Ga2TaNbO8 (P2) by r2SCAN -> ΔE_mix vs. P2/c GaTaO4 and P2/c GaNbO4 -0.142 meV per atom